Computed values

PBE+D3(BJ) predicts that an arsenic-on-selenium substitution (site 1 of 2) in hexagonal NbSeTe [No. 187] (1 out of 12) has a ΔE_sub of 1.39 eV.

DFT-PBEsol gives a manganese-on-silicon substitution (next to 4 C) in trigonal Ge2SiC [No. 156] (1 out of 8) a ΔE_sub of 0.63 eV.

DFT-PBEsol predicts that Cu substituting for Mn in MnZnS2 [P4/mmm] (1 in 8) has a ΔE_sub of 0.29 eV.

revTPSS predicts that Mo substituting for Nb in HfNbC2 [R-3m] (1 in 7) (remark: doubtful: it includes the strain energy of another functional's geometry) has a ΔE_sub of 1.39 eV.

MACE-MPA-0 (machine-learned potential) gives a silver-on-zinc substitution in monoclinic Cd2ZnTe3 [No. 8] (1 out of 5) a ΔE_sub of 0.61 eV.

DFT-PBEsol predicts that Si substituting for Al (site 2 of 4) in Ag2CuAl9 [P4/mmm] (1 in 36) has a ΔE_sub of 0.46 eV.

DFT-PBEsol gives Au substituting for Ni in CoNiSi4 [P4/mmm] (1 in 4) a ΔE_sub of 2.29 eV.

PET-OMat-S (machine-learned potential) predicts that a lanthanum-on-yttrium substitution in tetragonal YAg2 [No. 139] (1 out of 9) has a ΔE_sub of 0.42 eV.

rev-vdW-DF2 predicts that a lutetium-on-yttrium substitution in cubic Laves phase yttrium dialuminide (1 out of 8) (remark: doubtful: it includes the strain energy of another functional's geometry) has a ΔE_sub of 0.22 eV.

rev-vdW-DF2 predicts that a ruthenium-on-titanium substitution in β-titanous chloride (1 out of 6) has a ΔE_sub of 3.99 eV.

DFT-PBEsol predicts that a silicon-on-aluminum substitution in tetragonal CuAlTe2 (copper aluminium ditelluride) [No. 122] (1 out of 8) has a ΔE_sub of 1.83 eV.

DFT-PBEsol predicts that Sn substituting for Ga (site 3 of 6) in Ga3AsSb2 [Pm] (1 in 12) (remark: doubtful) has a ΔE_sub of 0.73 eV.

DFT-PBEsol gives a tin-on-antimony substitution (7-fold site) in Ir3Ge7-type trimolybdenum heptaantimonide (1 out of 28) a ΔE_sub of 0.50 eV.

PET-OMat-S (machine-learned potential) predicts that Ti substituting for Nb in HfNbW2C3 [R3m] (1 in 4) has a ΔE_sub of -0.15 eV.

DFT-PBEsol predicts that a zinc-on-aluminum substitution (site 2 of 4) in monoclinic ordered AlAs0.875Sb0.125 [No. 5] (1 out of 16) has a ΔE_sub of 1.07 eV.

DFT-PBEsol gives C substituting for B in LaB6 [Pm-3m] (1 in 24) a ΔE_sub of 1.36 eV.

DFT-PBE gives a boron-on-sulfur substitution in rhombohedral ordered PbTe0.5S0.5 [No. 166] (1 out of 7) (remark: doubtful: it includes the strain energy of another functional's geometry) a ΔE_sub of 5.12 eV.

MACE-MPA-0 (machine-learned potential) gives an iron-on-nickel substitution (next to 1 Ge, 6 Ni and 6 Si) in rhombohedral ordered NiGe0.25Si0.75 [No. 146] (1 out of 16) a ΔE_sub of -0.29 eV.

PET-MAD-S 1.6 (machine-learned potential) predicts that an antimony-on-tellurium substitution (site 3 of 5) in monoclinic Mg2BeCd2Te5 [No. 8] (1 out of 15) has a ΔE_sub of 1.92 eV.

DFT-r2SCAN gives a bismuth-on-tin substitution in rhombohedral PbSnSSe [No. 160] (1 out of 7) (remark: doubtful: it includes the strain energy of another functional's geometry) a ΔE_sub of 0.77 eV.

SevenNet-0 (machine-learned potential) predicts that a gallium-on-germanium substitution in cubic Ge3N4 (trigermanium tetranitride) [No. 220] (1 out of 12) has a ΔE_sub of 0.37 eV.

DFT-PBE gives an oxygen-on-nitrogen substitution in rhombohedral Sr2NBr (strontium nitride bromide) [No. 166] (1 out of 7) a ΔE_sub of -2.78 eV.

DFT-r2SCAN predicts that an arsenic-on-germanium substitution in FeSi-type rhodium monogermanide (1 out of 16) has a ΔE_sub of 0.45 eV.

DFT (LDA) predicts that a selenium-on-phosphorus substitution (site 2 of 3) in monoclinic Ga2BP3 [No. 9] (1 out of 18) (remark: doubtful) has a ΔE_sub of 0.89 eV.